With PBEsol, we obtain for PbCl2 (space group P2_1/m, monoclinic) (+1% biaxial strain in the (100) plane) an energy difference ΔE with respect to the unstrained lattice of 0.562 meV atom⁻¹ and a mean in-plane normal stress in the tension-positive convention of 0.305 GPa. Calculations on AlN (space group F-43m) (-1.5% biaxial strain in the (001) plane) with r2SCAN yield an energy difference ΔE with respect to the unstrained lattice of 4.798 meV atom⁻¹ and a mean in-plane normal stress in the tension-positive convention of -4.829 GPa. With MACE-MPA-0 (machine-learned potential), we obtain for InGa3NP2As (space group Pmm2, orthorhombic) (+3% biaxial strain in the (001) plane, other dimensions held) an energy difference ΔE with respect to the unstrained lattice of 18.39 meV atom⁻¹ and a mean in-plane normal stress in the tension-positive convention of 4.654 GPa. With LDA, we obtain for ordered PbS0.25Se0.5Te0.25 (space group P4/mmm, tetragonal) (+1% biaxial strain in the (001) plane) an energy difference ΔE with respect to the unstrained lattice of 2.655 meV atom⁻¹ and a mean in-plane normal stress in the tension-positive convention of 1.507 GPa. Calculations on B-type Sc2O3 (-1.5% uniaxial strain along [001]) with r2SCAN yield an energy difference ΔE with respect to the unstrained lattice of 2.435 meV atom⁻¹ and a σ (uniaxial, tension positive) of -4.694 GPa. With MACE-MPA-0+D3(BJ) (machine-learned potential), we obtain for AgMn2InTe4 (space group I-42m, tetragonal) (+0.75% biaxial strain in the (001) plane) an energy difference ΔE with respect to the unstrained lattice of 0.340 meV atom⁻¹ and a mean in-plane normal stress in the tension-positive convention of 0.221 GPa. Calculations on MoNi (space group Pmma) (+6.75% shear strain between [001] and [100]) with PET-MAD-S 1.6 (machine-learned potential) yield an energy difference ΔE with respect to the unstrained lattice of 19.21 meV atom⁻¹ and a shear stress component of 7.048 GPa. Calculations on AlIn3NP3 (space group Cm, monoclinic) (+2.4% shear strain between [100] and [010]) with GFN1-xTB (tight binding) yield an energy difference ΔE with respect to the unstrained lattice of 0.911 meV atom⁻¹ and a shear stress component of 0.543 GPa. Calculations on ordered Mg0.25Cd0.75Se0.25Te0.75 (space group P3m1, trigonal) (+1.5% uniaxial strain along [11-20]) with LAK yield an energy difference ΔE with respect to the unstrained lattice of 0.963 meV atom⁻¹ and a σ (uniaxial, tension positive) of 0.594 GPa. With r2SCAN, we obtain for sinoite (Si2N2O) (+1.6% biaxial strain in the (100) plane, other dimensions held) an energy difference ΔE with respect to the unstrained lattice of 6.375 meV atom⁻¹ and a mean in-plane normal stress in the tension-positive convention of 5.396 GPa. Calculations on LiAg3I4 (space group I-42m, tetragonal) (+1% biaxial strain in the (001) plane) with PET-OMAD-S (machine-learned potential) yield an energy difference ΔE with respect to the unstrained lattice of 0.305 meV atom⁻¹ and a mean in-plane normal stress in the tension-positive convention of 0.143 GPa. With r²SCAN-L, we obtain for ZrCoAs (space group F-43m, cubic) (+2.4% biaxial strain in the (001) plane) an energy difference ΔE with respect to the unstrained lattice of 16.31 meV atom⁻¹ and a mean in-plane normal stress in the tension-positive convention of 6.629 GPa. Calculations on ReO3-type WO3 (+2.25% shear strain between [001] and [110]) with CHGNet 0.3.0 (machine-learned potential) yield an energy difference ΔE with respect to the unstrained lattice of 1.086 meV atom⁻¹ and a shear stress component of 1.062 GPa. With PBEsol, we obtain for Ruddlesden-Popper Ba2SnO4 (space group I4/mmm) (+1% uniaxial strain along [001], other dimensions held) an energy difference ΔE with respect to the unstrained lattice of 0.903 meV atom⁻¹ and a σ (uniaxial, tension positive) of 1.927 GPa. With r2SCAN, we obtain for delafossite ScCuO2 (space group R-3m) (-2.4% uniaxial strain along [1-100], other dimensions held) an energy difference ΔE with respect to the unstrained lattice of 5.287 meV atom⁻¹ and a σ (uniaxial, tension positive) of -5.641 GPa. With PBEsol, we obtain for Si5C3 (space group I-42m, tetragonal) (+3% uniaxial strain along [001], other dimensions held) an energy difference ΔE with respect to the unstrained lattice of 9.383 meV atom⁻¹ and a σ (uniaxial, tension positive) of 8.254 GPa. Calculations on Ni3SnN (space group Pm-3m, cubic) (-1.5% biaxial strain in the (111) plane) with HSE06 (remark: doubtful: the k-mesh, or the interpolation on it, may be too coarse) yield an energy difference ΔE with respect to the unstrained lattice of -1.166 meV atom⁻¹ and a mean in-plane normal stress in the tension-positive convention of -0.694 GPa. Calculations on Be4Si3CN8 (space group C2, monoclinic) (-3.6% uniaxial strain along [001]) with r2SCAN yield an energy difference ΔE with respect to the unstrained lattice of 17.95 meV atom⁻¹ and a σ (uniaxial, tension positive) of -20.28 GPa. Calculations on TeSe2 (space group C2/m) (-1% uniaxial strain along [001]) with rVV10 yield an energy difference ΔE with respect to the unstrained lattice of 0.379 meV atom⁻¹ and a σ (uniaxial, tension positive) of -0.436 GPa. Calculations on ScInZnSe3 (space group Cmcm, orthorhombic) (+1% biaxial strain in the (010) plane) with PBEsol yield an energy difference ΔE with respect to the unstrained lattice of 1.255 meV atom⁻¹ and a mean in-plane normal stress in the tension-positive convention of 0.848 GPa. With r²SCAN+D3(BJ)-ATM, we obtain for Li3Sc3Ag3Al2Ga (space group Imm2) (+1% biaxial strain in the (001) plane) an energy difference ΔE with respect to the unstrained lattice of 1.200 meV atom⁻¹ and a mean in-plane normal stress in the tension-positive convention of 1.160 GPa. With r²SCAN+D3(BJ)-ATM, we obtain for Sr2RuH6 (space group Fm-3m) (+3% biaxial strain in the (001) plane, other dimensions held) an energy difference ΔE with respect to the unstrained lattice of 8.710 meV atom⁻¹ and a mean in-plane normal stress in the tension-positive convention of 3.658 GPa. Calculations on InGa2P3 (space group P3m1, trigonal) (+0.8% biaxial strain in the (0001) plane) with LDA yield an energy difference ΔE with respect to the unstrained lattice of 1.495 meV atom⁻¹ and a mean in-plane normal stress in the tension-positive convention of 1.387 GPa. Calculations on BeTe (space group F-43m) (-1.2% biaxial strain in the (110) plane) with PBEsol yield an energy difference ΔE with respect to the unstrained lattice of 3.029 meV atom⁻¹ and a mean in-plane normal stress in the tension-positive convention of -1.694 GPa. With HSE06, we obtain for B19 MoRh (+2.4% uniaxial strain along [010], other dimensions held) (remark: doubtful) an energy difference ΔE with respect to the unstrained lattice of 14.22 meV atom⁻¹. With PBEsol, we obtain for HfSeH2 (space group R3m) (-2.25% biaxial strain in the (0001) plane, other dimensions held) an energy difference ΔE with respect to the unstrained lattice of 12.03 meV atom⁻¹ and a mean in-plane normal stress in the tension-positive convention of -7.734 GPa. Calculations on Hf5ZrO6 (space group P-6) (+4.5% shear strain between [1-100] and [0001]) with HISS yield an energy difference ΔE with respect to the unstrained lattice of 12.42 meV atom⁻¹ and a shear stress component of 7.115 GPa. Calculations on ordered InTe0.5S0.5 (space group Pmn2_1, orthorhombic) (-1% uniaxial strain along [001]) with r2SCAN yield an energy difference ΔE with respect to the unstrained lattice of 0.659 meV atom⁻¹ and a σ (uniaxial, tension positive) of -0.683 GPa. With PBEsol, we obtain for BaMgAsBr (space group P4/nmm, tetragonal) (+2% biaxial strain in the (110) plane) an energy difference ΔE with respect to the unstrained lattice of 4.853 meV atom⁻¹ and a mean in-plane normal stress in the tension-positive convention of 1.325 GPa. With r²SCAN+D3(BJ), we obtain for Bi2Sb2S3Te3 (space group R-3m) (+4.5% shear strain between [1-100] and [0001]) an energy difference ΔE with respect to the unstrained lattice of 3.858 meV atom⁻¹ and a shear stress component of 0.973 GPa. With r²SCAN+SOC, we obtain for MgCd3S2Se2 (space group R3m) (-2% biaxial strain in the (0001) plane) an energy difference ΔE with respect to the unstrained lattice of 7.386 meV atom⁻¹ and a mean in-plane normal stress in the tension-positive convention of -2.888 GPa. Calculations on Ag3SbO4 (space group P-43n, cubic) (-1% uniaxial strain along [110]) with HSE12 yield an energy difference ΔE with respect to the unstrained lattice of 0.150 meV atom⁻¹ and a σ (uniaxial, tension positive) of -0.300 GPa.